First-principles data

trigonal Nb₄C₃S (P3m1) was studied in PBEsol with the coupling to phonons, where its electronic specific heat coefficient γ equals 12.09 mJ/(mol K²).
Bi3SbTe2Se4 (R3m) was studied in r²SCAN+rVV10, where its magnetization M equals 0.0 μ_B/atom.
monoclinic MgZn₅O₆ (Cm) (carriers: electrons) was studied in PBEsol, with HSE06's band energies, where its best-axis electron mobility from a full-matrix-element calculation equals 310 cm²/(V s), its μ(m*_DOS/m0)^(3/2) for electrons equals 43 cm²/(V s), its electron momentum scattering time equals 49 fs, its n-type Seebeck coefficient magnitude predicted by that model for 10¹⁸ carriers/cm³ equals 280 μV K⁻¹, its acoustic-mode share of the resistance to electron transport, to the nearest 5 percent equals 20 % and its DOS effective mass m*d of electrons with HSE06 band energies equals 0.27 m_e.
Within PBEsol, cubic Ba₂PdHg (Fm-3m) is found to have an ω_log of 5.2 meV, a London penetration depth λL in the clean limit of 50 nm, a ξ_clean of 382 nm, a spread of SC gap Δ(k) over the FS of 35 % and a λ⟨ω²⟩ of 29 meV².